First-principles data

a free-standing (01-12) film of 8 cation layers cut from α (corundum, R-3c) Ga2O3, indexed on a 5.0 × 5.0 × 13.4 Å cell, with 1 HF taken up on each face per 27 Å² cell by r²SCAN+rVV10 (remark: not checked against measurements) => spacing between cation layers 1 and 2 (counted from the surface, mean of both faces) 1.528 Å, spacing between cation layers 2 and 3 (counted from the surface, mean of both faces) 2.117 Å, spacing between cation layers 3 and 4 (counted from the surface, mean of both faces) 1.526 Å, spacing between cation layers 4 and 5 (counted from the surface, mean of both faces) 2.099 Å
gaseous BaCl, name: barium monochloride by ωB97X-D3(BJ) => Hirshfeld charge on the Ba atom 0.45 e, Hirshfeld charge on the Cl atom -0.45 e, Hirshfeld spin population on the Ba atom 0.98, Hirshfeld spin population on the Cl atom 0.01
Li at an Ta site in a-Ta50Si20N30, mean over sites by PBEsol on r²SCAN geometries (remark: not checked against measurements; a learned potential made the glass) => substitution energy (against bulk Li and bulk Ta) 0.72 eV
clean (001)-oriented C54 TiSi2 surface, C atom (bonded to 3 H and C; 2.7 Å above the adsorbate-free surface's top heavy atom) of intact adsorbed AlEt3, coverage 0.64 per nm² by r²SCAN ΔSCF on r²SCAN+rVV10 geometries (remark: its lab check passed, but had no case like this; the thin slab distorts; the surface is metastable, as it has a lower form) => core-level C 1s binding energy (from the Fermi level, calibrated to one measured line) 284.99 eV
InGaZnO4 (space group P2/m), Se on O's site, Ga and Zn ordered in rows, charge 0, on the O site with 1 Ga at 1.94 Å and 3 In at 2.21 to 2.23 Å, atom: O with 2 Ga at 1.90 to 1.92 Å and 2 Zn at 2.05 Å, 4.2 Å from the defect by r²SCAN => Bader charge of O (ground state) -1.31 e, change in the Bader charge of O (from the perfect crystal) -0.01 e
the gas-phase dissociation GeH2Et⁺ → GeHEt + H⁺ by ωB97M-V//ωB97X-D3(BJ) (remark: not checked against measurements) => dissociation energy at 0 K 8.64 eV
extra In atom in fluorosilicate glass (SiOF) with 7% F, charge +1, Fermi level at mid-gap, mean over cells' lowest sites by DD-PBE0 on r²SCAN geometries (remark: not checked against measurements; the glass is a bond-switching model) => solution energy (against a free In atom) -2.48 eV
hydroxylated α-cristobalite SiO2(101) (single silanols, 4.9 OH/nm²), Hf atom (in H5HfO3Si; bonded to 3 O, and to 2 O of the surface) of the adsorbed product of the step Hf-O-H* + SiH3(NiPr2) → Hf-O-SiH3* + HNiPr2 (earlier: HfCl4 binds at O-H and loses Cl as HCl, then H2O replaces the grafted group's Cl with OH, releasing HCl (three times)), coverage 0.61 per nm² by r²SCAN+rVV10 (remark: the product may have lower forms) => shortest bond length Hf-O 1.92 Å, longest bond length Hf-O 2.02 Å, shortest bond length Hf-O (to the surface) 1.94 Å, longest bond length Hf-O (to the surface) 2.35 Å, height above the adsorbate-free surface's top heavy atom 1.2 Å
ZnO, vacancy–silicon defect pair (V_Zn–Si_Zn), charge +1, spin 1/2, about C1 symmetry, nucleus: O with 3 Zn at 2.00 to 2.01 Å, with the most spin by HSE => net p spin on the atom (in its PAW sphere) 0.689 electrons
freestanding 1T-SnS2 monolayer with one Li adatom by r²SCAN+rVV10 (remark: depends on the cell's size; such values missed their lab check) => transition level above valence band (0/-1) 2.20 eV, transition level below conduction band (0/-1) -0.25 eV, transition level relative to the vacuum level (0/-1) -4.91 eV
cyclo[CCHCHCHCHCH] adsorbed on Mo/N-terminated β-Mo2N(001) by optB88-vdW//rev-vdW-DF2 (remark: the same calculation in rev-vdW-DF2 missed its lab check) => formation energy (against CH4(g) and H2(g)) 4.75 eV
isolated neutral As–Tc atom pair, lowest electronic state found, head-on collision, by centre-of-mass energy by scalar-relativistic r²SCAN (remark: not checked against measurements) => distance of closest approach (at 300 eV) 0.862 Å, distance of closest approach (at 1000 eV) 0.623 Å, distance of closest approach (at 3000 eV) 0.4499 Å